We ran DFT (PBEsol) on the fcc Rh Σ9 (114)[11̄0] symmetrical tilt grain boundary containing B (solute coverage 0.82 atoms/nm²) (remark: the same calculation in r2SCAN missed its lab check) and found that its strongest-binding-site segregation energy, relative to the most stable site in bulk Rh (negative if bound) is -0.65 eV.